First-principles data

La2ScPt4Sn3 in P-4m2 / r²SCAN / computed band gap 0.00 eV
Ni2Se2BrCl in Pmm2 / HSE06 / computed band gap 0.00 eV
Fr3Mg2F7 in I4/mmm / r²SCAN / computed band gap 6.56 eV
Na3Cr3SnS8 in R-3m / HSE06 / computed band gap 2.08 eV
FePtCu2 in I-4m2 / HSE06 / computed band gap 0.00 eV
FeThBr in P-3m1 / HSE06 / computed band gap 0.00 eV
PuH2I3 in P-1 / HSE06 / computed band gap 2.58 eV
Cs2GeVF6 in Fm-3m / HSE06 / computed band gap 3.40 eV